First-principles data

Calculations on one impact of a neutral 15 eV Ar atom on pristine amorphous Al<sub>2</sub>O<sub>3</sub> surface (incident along the normal, aimed at a point 0.1 Å from the highest Al atom, on a line that passes 0.10 Å from Al 0.5 Å below the top and 1.69 Å from O at the top, slab at 0 K, at the moment of the greatest force on the projectile) with RPBE on r2SCAN geometries (remark: not checked against measurements; one trajectory, not a mean; a learned potential made the glass) yield a potential energy relative to the slab at rest and the projectile at infinity of 9.10 eV.

Calculations on cubic SrTiO3 (Pm-3m) with F on 1.23% of the O sites (6.2×10²⁰ cm⁻³) (periodic array of neutral dopants, at the undoped r2SCAN lattice, no spin-orbit coupling) with r²SCAN (remark: the same calculation in HSE06 missed its lab check; forms that distort the whole host were lower) yield a Drude effective mass of the dopant-free host with as many conduction electrons, modelled with rigid bands of 0.714 mₑ and an unscreened free-carrier plasma energy from rigid filling of the undoped host's conduction bands to the same electron concentration of 1.10 eV.

With r²SCAN, we obtain for chlorine at the coincidence-lattice interface between the (111) face of Cu and the (110) face of W (one solute atom per 1.11 nm², matched at 10:8 surface cells, rotated by 5.3°, W strained by -0.3% and -2.3%) (remark: this method missed its lab check; an idealized interface, with no sites tried inside the W; the conductor would break within itself first) a solute-induced change in the work of separation per solute atom in the Rice-Wang model, solute on the W side after fracture (negative = embrittling) of -4.29 eV and a solute-induced change in work of separation, with the solute on the W side after fracture of -0.62 J/m².

With LAK on r2SCAN geometries, we obtain for an O atom (bonded to 1 In, 1 Ga and 2 Zn; 2.93 Å from the defect) at an O vacancy with one H 4.0 Å away (charge -1; as H on metal; the missing O was bonded to 2 In and 2 Zn; the metals nearest to the vacant site are Ga at 1.6 Å, In at 1.6 Å, Zn at 2.1 Å, Ga at 3.2 Å and Zn at 3.4 Å) in amorphous InGaZnO_x (In/Ga/Zn molar ratio 3/1/1) (remark: such values missed their lab check; a learned potential made the glass; it may ionize in a larger cell; metals trap two of the electrons, and in HSE06 such forms are almost never as stable as charge +1; the sign means little, as η is near 1) a ¹⁷O quadrupole coupling constant (C_Q) of 2.42 MHz.

With GGA-PBEsol, we obtain for the band of the C-H stretch of CH2 bonded to C and N (the higher in wavenumber of 2 such; 3 modes per cell) at the reacting site after the step N-H* + Hf(NEtMe)4 → N-Hf(NEtMe)3* + HNEtMe on (2×1)-reconstructed Si(100) surface with each dimer capped by one NH<sub>2</sub> and one H and all NH<sub>2</sub> on the same side of the row (1.2 nm² cell) (remark: not checked against measurements; the product may have lower forms; rough, from few k-points) an absolute IR intensity A per cell (E ∥ surface, both directions summed) of 43 km/mol.

With RPBE//rev-vdW-DF2, we obtain for atomic oxygen adsorbed on molybdenum (321) with fluorine preadsorbed at 10.8 atoms/nm² (1.11 nm² cell) (remark: the same calculation in rev-vdW-DF2 missed its lab check on clean surfaces) a formation energy with H<sub>2</sub>O(g) and H<sub>2</sub>(g) as reference states of -0.68 eV and a coverage-induced change in adsorption energy from the clean surface (positive if weaker) of 0.74 eV.

Calculations on AlAs (F-43m) at a substitutional Sn doping level of 3.4×10²⁰ cm⁻³ (Al-site dopant fraction x = 1.56%) (periodic array of neutral dopants, at the undoped r2SCAN lattice, no spin-orbit coupling) with TASK on r2SCAN geometries (remark: not checked against measurements) yield a calculated undoped host band gap of 2.451 eV.

Calculations on niobium trialuminide (I4/mmm, #139) (D022 structure, in tension along [111], other stresses relaxed) with r²SCAN (remark: past the first instability in r2SCAN) yield a shortest Nb–Al bond length at peak stress among bonds present in the unstrained crystal of 2.67 Å, a maximum Nb–Al bond length at peak stress (bonds as defined in the unstrained crystal) of 3.34 Å, a min. Al-Al distance at max. stress (neighbors defined at zero strain) of 2.6 Å and a maximum Al-Al distance at maximum stress among pairs that are neighbors at zero strain of 3.31 Å.

With rev-vdW-DF2, we obtain for an ordered monolayer of the carboxylic acid C11H5F17O2 (R-COOH → RCOO* + ½ H2, R = 1H,1H,2H,2H-perfluorodecyl) on pristine NiAl(110) (3.46 molecules per nm², 2 per cell) (remark: this kind of calculation missed its lab check) a monolayer thickness d between the uppermost atoms of the uncoated substrate and of the molecules, neglecting H of 14.4 Å.

Calculations on N_O near the a-Al<sub>2</sub>O<sub>3</sub>/a-InGaZnO<sub>4</sub> interface (6.5 Å into the amorphous InGaZnO4 from interface 1) with r²SCAN (remark: one site in one model; a metastable level in HSE06; the glass itself may hold the carrier; includes a wider rearrangement of the stack; its depth differs with its charge; the same calculation in HSE06 missed its lab check) yield a (+4/+3) charge transition level above the VBM of amorphous InGaZnO<sub>4</sub> of 0.22 eV.

With transition-state theory on r2SCAN+rVV10, we obtain for the reaction O-Fe(C5H5)* + H2S → O-Fe(SH)* + CpH (co-reactant's ligand exchange; following O-H* + FeCp2 → O-Fe(C5H5)* + CpH; the grafted Fe is bonded to one O and one OH of the surface) on hydroxylated α-cristobalite SiO<sub>2</sub>(101) with 4.9 single silanols per nm² (1.63 nm² cell) (remark: this method missed its lab check on barriers; the products lie above the transition state) a log10 of the rate coefficient in s⁻¹ for crossing the barrier out of the adsorbed state at 300 °C of 8.4 and a log10 of the rate coefficient in s⁻¹ for crossing the barrier out of the adsorbed state at 400 °C of 9.0.

Calculations on an unsupported 5-cation-layer Hf<sub>0.5</sub>Zr<sub>0.5</sub>O<sub>2</sub> (211) slab cleaved from the antipolar Pbca phase (indexed on a 10.0 × 5.2 × 5.1 Å cell, Hf and Zr in alternate planes, with 3 HF taken up on each face per 90 Å² cell) with one-shot HSE06 on r2SCAN+rVV10 orbitals and geometries (remark: not checked against measurements; sensitive to the arrangement of H; the k-mesh can miss a band edge) yield an ionization energy of the surface with the higher vacuum level of 8.64 eV, an ionization potential (IP) at the face with the lower vacuum level of 7.95 eV, an electron affinity referenced to the higher of the slab's two vacuum levels of 2.93 eV, an electron affinity (EA) on the lower-vacuum-level side of 2.24 eV and a calculated E<sub>g</sub> (counting any surface states) of 5.71 eV.

With r2SCAN+rVV10, we obtain for polar orthorhombic (Pca21) ZrO2 with Y on 6.25% of the cation sites and Cl on 3.12% of the anion sites (stress-free, one quasi-random Zr30Y2O62Cl2 cell, uniform polarization reversal with the polar and spacer layers swapping roles) (remark: not checked against measurements) a relative energy of the reversed state (initial state = 0, dopants not redistributed) of 55.9 meV per formula unit and a P<sub>s</sub> = ΔP/2 along the c axis of 45.1 μC/cm2.

Calculations on copper atoms randomly occupying rhodium lattice sites in rhodium (Fm-3m, #225) (2.9 per 100 lattice sites) with GGA-PBEsol yield a root-mean-square displacement of atoms from their ideal lattice positions of 0.01 Å and a largest eigenvalue of the strain tensor relative to the volume-matched perfect crystal, in any cell, accurate to within 2 points of 0.1 %.

With PBE0-D3(BJ)//ωB97X-D3(BJ), we obtain for gaseous Fe(CO)3(PF3)⁺ (doublet, cation of: tricarbonyl(trifluorophosphine)iron) (remark: a ground state's spin is unsure) a ΔE<sub>elec</sub> (quartet − doublet) of 0.12 eV.

Calculations on a single Cu adatom on bare C54-TiSi2(001) with r2SCAN+rVV10 (remark: a lower site may have been missed; the adatom is metastable, as it's lower once it enters or rearranges the surface; the thin slab distorts; the surface is metastable, as it has a lower form) yield a nearest Si neighbor distance at the minimum-energy binding site of 2.29 Å, a height above the topmost atom of the clean surface at the most stable adsorption site of 0.43 Å, a Bader charge at the most stable site of -0.27 e and an abs(m<sub>s</sub>) of the adatom from Hirshfeld partitioning, lowest-energy adsorption site of 0.00 μ_B.

Calculations on a Ga atom (bonded to 5 O; 3.89 Å from the defect) at interstitial H (charge +1; as a hydroxyl; nearest metals Ga at 2.4 Å, Ga at 2.5 Å, In at 2.6 Å, In at 2.6 Å and In at 2.7 Å) in amorphous ternary oxide containing indium and gallium in a mole ratio of 1 to 1 with r²SCAN (remark: such values missed their lab check; a learned potential made the glass) yield a C_Q(⁷¹Ga) of -13.7 MHz and an asymmetry parameter η of the electric field gradient tensor of 0.65.

Calculations on the reaction I2* → 2 I* on Ru/Si-terminated CsCl-type RuSi(110) with harmonic transition-state theory on rev-vdW-DF2 (remark: this method missed its lab check on barriers; no saddle, as the path falls straight to the products; a reactant or product has no intact minimum) yield a base-10 logarithm of the per-site reverse rate constant in s⁻¹ at 300 °C and unit coverages of -5.2.

Calculations on one impact of a neutral 35 eV Ar atom on rearranged form of amorphous Si3N4 with F and NH (incident along the normal, on a line that passes 1.77 Å from H 0.7 Å above the top and 1.30 Å from N at the top, slab at 0 K) with r2SCAN molecular dynamics (remark: one trajectory, not a mean; a learned potential made the glass) yield a maximum E<sub>recoil</sub> over all N atoms of the slab of 5.22 eV, a maximum E<sub>recoil</sub> over all F atoms of the slab of 1.17 eV and a maximum E<sub>recoil</sub> over all H atoms of the slab of 1.39 eV.

Calculations on tetragonal SrTiO<sub>3</sub>(001) (TiO<sub>2</sub> termination), clean at the outset, carrying 7.4 adsorbed HBr per nm² (1.21 nm² cell) with r2SCAN+rVV10 (remark: a rebuilt layer, which a real surface needn't reach) yield a mean length of the intact back bonds to Sr, Ti before the modification (surface O bonded to 1 H of the added atoms) of 2.295 Å and a mean length of the intact back bonds to Sr, Ti after the modification (surface O bonded to 1 H of the added atoms) of 2.471 Å.

With r2SCAN+rVV10//rev-vdW-DF2, we obtain for the Al(C<sub>2</sub>H<sub>5</sub>)Cl–Cl bond-breaking step Al(C<sub>2</sub>H<sub>5</sub>)Cl<sub>2</sub>* → Al(C<sub>2</sub>H<sub>5</sub>)Cl* + Cl* on Al-terminated D023-ZrAl<sub>3</sub>(110) (remark: the same calculation in rev-vdW-DF2 missed its lab check) an activation barrier relative to the adsorbed reactant of 0.16 eV and an E<sub>a</sub>,app (from the gas-phase reactant) of -1.96 eV.

With LC-ωPBE-D3(BJ)/SMD//B3LYP-D4, we obtain for aqueous Ta-O scission with H<sub>2</sub>O<sub>2</sub> as the etching species (no O-O cleavage, TaO(OH)<sub>2</sub>-OTaO(OH)<sub>2</sub> cluster for Ta<sub>2</sub>O<sub>5</sub>) (3 further explicit waters, etchant at 1 mol/L, a path on which the metal first binds the new group) (remark: this method missed its lab check; the metal has fewer neighbors than in many solids, so may react far more easily than its film; the metal may hold too few waters; ωB97M-V's barriers on metals are below measured ones; forms with a further bridge, which can be much lower, were left out) a largest free energy barrier at 25 °C measured from the reactants or any preceding on- or off-pathway minimum of 72.1 kJ mol⁻¹ and a base-10 logarithm of the per-bond Eyring rate in s⁻¹ at 25 °C and an etchant concentration of 1 mol L⁻¹ of 0.2.

With optB88-vdW//rev-vdW-DF2, we obtain for Cu(cyclo[CCHCHCHCH]) adsorbed on Al/Cu-terminated η2-CuAl(001) (axes b < c < a) (remark: the same calculation in rev-vdW-DF2 missed its lab check) a formation energy (reference species: Cu(s), CH<sub>4</sub>(g), H<sub>2</sub>(g)) of 5.56 eV.

With r2SCAN with semicore states, we obtain for an In atom (bonded to 6 O at 2.11 to 2.41 Å) in amorphous ternary oxide containing indium and zinc in a mole ratio of 1 to 2 (defect-free, quenched sample 4) (remark: such values missed their lab check, which had only other elements; a learned potential made the glass; the sign means little, as η is near 1) a ¹¹⁵In NQCC (C_Q) of 200 MHz.

With GGA-PBEsol, we obtain for the polar Pca2₁ phase of Hf<sub>0.5</sub>Zr<sub>0.5</sub>O<sub>2</sub> with 3.12 cat.% Ga and F on 1.56% of anion sites (stress-free, one quasi-random Zr16Hf15GaO63F cell, single domain, axis 1 the long one and 3 along the polarization as counted from fluorite) (remark: not checked against measurements) an elastic tensor component C<sub>11</sub> of 358 GPa, an elastic tensor component C<sub>22</sub> of 378 GPa, an elastic tensor component C<sub>33</sub> of 375 GPa, an elastic tensor component C<sub>23</sub> of 126 GPa, an elastic tensor component C<sub>13</sub> of 108 GPa and an elastic tensor component C<sub>12</sub> of 138 GPa.

Calculations on the reaction Al* + 3 F* + 3 iPrOH(g) → Al(OiPr)3(g) + 3 HF(g) at the added Al atom (originally bonded to 5 F) on α-AlF3(01-12) with one added AlF3 unit (1.92 nm² cell) with RPBE//r2SCAN+rVV10 (remark: r2SCAN+rVV10 missed its lab check on which materials etch) yield an overall reaction energy per atom removed of 3.57 eV.

Calculations on F on C's site next to Ge on Si's site in 4H-SiC (P63mc) (4H polytype, charge 0, spin 1/2, on the hexagonal site of Si and the quasi-cubic site of C, about C1 symmetry, nucleus: C with 4 Si at 1.83 to 1.89 Å, 1.83 Å from the atom with the most spin) with HSE yield a principal ¹³C hyperfine coupling constant of smallest magnitude of 22.3 MHz, an A(¹³C) principal value (second largest in magnitude) of 22.6 MHz, an A(¹³C) principal value (largest in magnitude) of 29.2 MHz and a core-polarization contribution to the ¹³C isotropic hyperfine coupling constant of -0.10 MHz.

Calculations on an isolated Cu adatom on one Ru layer pseudomorphic with Ta(110) with RPBE (remark: not checked against measurements; the clean slab's structure differs between functionals; the added element's arrangement is assumed) yield an exchange diffusion barrier with a surface atom of 0.522 eV.

With r2SCAN+rVV10, we obtain for the band of the bend of OH bonded to two Hf (the higher in wavenumber of 2 such; one mode per cell) at the reacting site after the step N-H* + SiMe3(NMe2) → N-SiMe3* + HNMe2 on monoclinic HfO<sub>2</sub>(001) after amination, bearing bridging NH<sub>2</sub> at 3.8 nm⁻² and bridging OH at 3.8 nm⁻² (1.1 nm² cell) (remark: not checked against measurements; the product may have lower forms) an I<sub>IR</sub> per cell (E ⊥ surface) of 0.2 km/mol.

Calculations on cubic BN (F-43m) with Ge on 3.12% of the N sites (2.7×10²¹ cm⁻³) (periodic array of neutral dopants, at the undoped r2SCAN lattice, site symmetry 3m, no spin-orbit coupling) with r²SCAN (remark: not checked against measurements; another form is close in energy, and other methods may prefer it) yield a doping-induced valence band edge shift (aligned at the host cores) of -0.403 eV, a valence-band-edge spectral weight after doping of 72 %, a projection of the VBM state onto Ge of 3.4 %, a VBM exchange splitting ΔE<sub>ex</sub> (minority − majority) of 0.056 eV, a dopant-induced CB edge shift (host-core reference) of 0.029 eV and a CBM spectral weight of 95 %.

Calculations on Sc on B's site in cubic BAs (F-43m) (charge 0, atom: As with 4 B at 2.07 to 2.11 Å and 1 Sc at 3.10 Å, 3.1 Å from the defect) with PBEsol ΔSCF on r2SCAN geometries (remark: such values missed their lab check; one k-point can split like atoms by about 0.3 eV) yield an As 3d BE shift vs. pristine crystal of 0.25 eV.

Calculations on Au_W in a-W<sub>50</sub>Si<sub>20</sub>N<sub>30</sub> (mean over sites) with PBEsol on r2SCAN geometries (remark: not checked against measurements; a learned potential made the glass) yield a substitutional formation energy referenced to bulk Au and bulk W of 1.79 eV.